Simulation summary

crystal & symmetry & case & method & remark & result \\
\hline
vacant O site in amorphous In–Ga oxide (In:Ga = 3:1) & - & EF − E_CBM = 0, Δμ = 0 with respect to ½O2 & r²SCAN & a learned potential made the glass; not checked against measurements & standard deviation of the site-dependent formation energy for the charge state q = +2 0.54 eV \\
gas-phase reaction Hf(CH3O)(MeCp)2(CH3) + SiH3OH → Hf(OSiH3)(CH3O)(MeCp)2 + CH4 & - & second reactant: a molecular model of a lone silanol, in its smallest model; surface modeled: silica & ωB97M-V//ωB97X-D3(BJ) & - & Eckart tunnelling correction κ for the highest-energy TS at 100 °C 2; Eckart tunnelling correction κ for the highest-energy TS at 200 °C 1.5; Eckart tunnelling correction κ for the highest-energy TS at 300 °C 1.3; Eckart tunnelling correction κ for the highest-energy TS at 400 °C 1.2 \\
a-HfO2 (6.7 OH/nm²) & - & reaction MoO2Cl2 → MoO2Cl* + Cl* at a full inhibitor layer of 3-hexyne (bound by hexyne + H* → C6H11*; 2.5 per nm²), surface cell area 1.19 nm² & optB88-vdW//r2SCAN+rVV10 & not checked against measurements; from a constrained structure, not a true saddle; one patch of a glass that a learned potential made; the true top may be higher & transition-state energy relative to the separated reactants -0.45 eV; transition-state energy difference between the inhibited and uninhibited surfaces (inhibited − uninhibited, each at its best site) 1.07 eV \\
low-density amorphous structure of InGaZnO4 at 5.53 grams per cubic centimetre & - & In atom (neighbours O at 2.14, 2.16, 2.18, 2.22 and 2.31 Å; nearest metal Ga at 3.11 Å; 2.08 Å from the defect) at an O vacancy (charge +1; the missing O was bonded to 2 In and 1 Zn; nearest metals In at 2.1 Å, In at 2.1 Å, Zn at 2.7 Å, Zn at 3.6 Å and Zn at 3.7 Å) & r²SCAN & a learned potential made the glass; it may ionize in a larger cell; this form is never the stable one in HSE06 & local s spin magnetization inside the PAW sphere 0.051 electrons; atomic p spin population (PAW sphere) 0.033 electrons; d-orbital spin population in the atom's PAW sphere 0.006 electrons \\
SiOCH model surface of methylated a-SiO2 (2.8 Si-CH3/nm², 1.4 OH/nm²) & - & reaction O-H* + SiH(NMe2)3 → O-SiH(NMe2)2* + HNMe2 (SiH(NMe2)3 = tris(dimethylamino)silane), surface cell area 1.45 nm² & ωB97M-V//r2SCAN+rVV10 & not checked against measurements; one patch of a glass that a learned potential made; the slab may have a lower form & reaction energy including product desorption, relative to the separated reactants -1.06 eV \\
an adlayer of Me-amd on Sc/Si-terminated ScSi(010) (axes c < a < b) & - & 1.16 nm² cell, Me-amd: N,N'-dimethylacetamidinate & r2SCAN+rVV10//rev-vdW-DF2 & not checked against measurements & integral formation energy per adsorbate at 0.9 nm⁻² coverage, vs. CH4(g), NH3(g) and H2(g) 2.48 eV; integral formation energy per adsorbate at 1.7 nm⁻² coverage, vs. CH4(g), NH3(g) and H2(g) 2.41 eV; integral formation energy per adsorbate at 2.6 nm⁻² coverage, vs. CH4(g), NH3(g) and H2(g) 2.41 eV; integral formation energy per adsorbate at 3.4 nm⁻² coverage, vs. CH4(g), NH3(g) and H2(g) 2.39 eV \\
O vacancy with extra NH, near the a-SiO2/a-InGaZnO4 interface & - & 5.6 Å deep in a-SiO2, measured from interface 1 & HSE06 & one site in one model & net spin polarization N↑ − N↓ in charge state +1 1 Bohr magnetons; largest Hirshfeld atomic magnetic moment, on N, in charge state +1 0.81 Bohr magnetons \\
HfAl & No. 63 & carbon interstitial & r2SCAN + defect scattering theory & not checked against measurements & average residual resistivity per at.% over crystal directions, dilute limit 13.9 μΩ cm per at.%; Δρ0,a/c in the dilute limit 7.94 μΩ cm per at.%; specific residual resistivity along the b axis (dilute limit) 18.5 μΩ cm per at.%; dilute-limit defect resistivity per at.% for current along c 15.3 μΩ cm per at.% \\